{"compound": "β-Ga2O3", "system": "Ga vacancy defect complexed with a substitutional Ge impurity at the Ga site, charge 0, spin 1, on the Ga site with 4 O at a mean 1.84 Å and the Ga site with 4 O at a mean 1.84 Å, about C2h symmetry, nucleus: Ga with 6 O at 1.92 to 2.08 Å, 1.98 Å from the atom with the most spin, mean of 4 alike", "method": "r²SCAN on HSE06 geometries", "remark": "the isotropic part lacks core polarization; in a test radical the isotropic part was over 25% off the all-electron value", "isotropic hyperfine parameter a(⁶⁹Ga) [MHz]": -45.5, "axial hyperfine coupling constant b of ⁶⁹Ga (with A∥ = a + 2b) [MHz]": -0.27}
{"compound": "alpha-GaN", "system": "W in an interstitial position, charge +3, spin 1/2, about Cs symmetry, nucleus: Ga with 4 N at 1.86 to 2.12 Å and 1 Ga at 2.48 Å, 3.29 Å from the atom with the most spin, mean of 2 alike", "method": "HSE", "remark": "the isotropic part lacks core polarization", "isotropic hyperfine parameter a(⁶⁹Ga) [MHz]": 78.1, "axial hyperfine coupling constant b of ⁶⁹Ga (with A∥ = a + 2b) [MHz]": 3.51}
{"compound": "zinc-blende GaP", "space_group": "F-43m", "system": "interstitial H, charge 0, spin 1/2, about C3v symmetry, nucleus: Ga with 4 P at 2.36 Å, 3.87 Å from the atom with the most spin, mean of 3 alike", "method": "DD-PBE0 on HSE06 geometries", "remark": "this charge is never the stable one; the isotropic part lacks core polarization", "isotropic hyperfine parameter a(⁶⁹Ga) [MHz]": 61.5, "axial hyperfine coupling constant b of ⁶⁹Ga (with A∥ = a + 2b) [MHz]": 3.47}
{"compound": "zinc-blende GaAs", "space_group": "F-43m", "system": "Ga-on-As antisite, charge -1, spin 1/2, about C3v symmetry, nucleus: Ga with 4 Ga at 2.38 to 2.55 Å, part of the defect and with the most spin", "method": "HSE", "remark": "the isotropic part lacks core polarization", "isotropic hyperfine parameter a(⁶⁹Ga) [MHz]": -64.3, "axial hyperfine coupling constant b of ⁶⁹Ga (with A∥ = a + 2b) [MHz]": 70.3}
{"compound": "monoclinic InGaZnO4", "space_group": "P2/m", "system": "F in an interstitial position complexed with a substitutional F impurity at the O site, Ga and Zn ordered in rows, charge +1, spin 1/2, on the O site with 2 Ga and 2 Zn at a mean 1.99 Å, about C1 symmetry, nucleus: Ga with 4 O at 1.81 to 1.86 Å, 1.81 Å from the atom with the most spin", "method": "DD-PBE0 on HSE06 geometries", "remark": "the isotropic part lacks core polarization", "isotropic hyperfine parameter a(⁶⁹Ga) [MHz]": -63.2, "axial hyperfine coupling constant b of ⁶⁹Ga (with A∥ = a + 2b) [MHz]": -0.92}